Simulation summary

## orthorhombic NiSi (space group Pnma), random substitution of nickel by titanium, 6% of Ni sites, equivalent to 3.1 per 100 total lattice sites
GGA-PBEsol results
d_min(Ti–Ti): 2.62 Å
smallest separation between any titanium atom and its nearest nickel neighbour: 2.53 Å
smallest separation between any titanium atom and its nearest silicon neighbour: 2.40 Å
d_min(Ni–Ni): 2.52 Å
smallest separation between any nickel atom and its nearest silicon neighbour: 2.21 Å
d_min(Si–Si): 2.35 Å